Calculated properties

r2SCAN run on Ta2RuN3 in P-62m, hexagonal, (10-10) face, 17.7 Å film finished: density of states within about 0.2 eV of the Fermi level = 0.499 states/eV per atom
r2SCAN+SOC run on Nb6RhAu in Pm-3, V substituting for Nb, 1 in 24 finished: density of states within about 0.4 eV of the Fermi level = 0.976 states/eV per atom
HSEsol run on RbCaSb, (100) film, about 11 Å thick, with Ba for the outermost Ca finished: ionization potential = 2.69 eV
r2SCAN run on ordered Ba0.75Ca0.25 in P-6m2, hexagonal, (11-20) face, 8.4 Å film (remark: doubtful: a label or description may not fit the structure that was computed) finished: work function = 2.36 eV
r2SCAN run on Sc2NbZn in P4/mmm, (110) surface, 6.5 Å film finished: density of states within about 0.2 eV of the Fermi level = 0.982 states/eV per atom
MACE-MPA-0 (machine-learned potential) run on ZrSnS2Te2 in P-3m1, trigonal, neutral Te-on-Sn antisite defect, 24-atom cell, from the pure elements (remark: doubtful: it includes the strain energy of another functional's geometry) finished: formation energy = 0.38 eV
vdW-DF2 run on Ti6WAl5 in Cmmm, orthorhombic, (010) face, 18.5 Å film (remark: doubtful: it includes the strain energy of another functional's geometry) finished: surface energy = 1.48 J/m²
PBEsol run on CuBC4N4 in P-43m, P substituting for B, 1 in 4 finished: mean distance from the doped site to its 4 nearest neighbours = 1.860 Å, change in volume per atom = 1.258 %